{"compound": "Ga3AlLu4O12", "space_group": "R3", "method": "HSE", "remark": "doubtful: it includes the strain energy of another functional's geometry", "energy of mixing from LuAlO3 and LuGaO3 in the R32 structure [meV/atom]": -0.048}